DFT results

| compound | symmetry | system | functional | mean separation of the defect's magnesium atom from 3 neighbouring carbon atoms [Å] |
|---|---|---|---|---|
| 4H-silicon carbide | #186 | defect pair of a Si antisite on the C site and Mg on the Si site, 4H polytype, charge -1, C3v symmetry | RPBE at r²SCAN's lattice | 2.035 |